First-principles data

Task: estimate the r²SCAN with a full core hole result for an O atom (neighbours Ga at 1.86 Å (which has 5 O), Ga at 1.89 Å (3 O), In at 2.11 Å (5 O); 2.44 Å from the defect) at an O vacancy (charge 0; the missing O was bonded to 3 Ga; nearest metals Ga at 1.4 Å, Ga at 1.6 Å, Ga at 2.8 Å, Ga at 3.2 Å and Ga at 3.4 Å) in amorphous In-Ga oxide (In:Ga = 1:5) (remark: such values missed their lab check; a learned potential made the glass).
Answer: O K-edge absorption onset shift relative to the same atom without the defect 0.16 eV and O K-edge XAS spectral centroid relative to that of the same atom in the absence of the defect -0.19 eV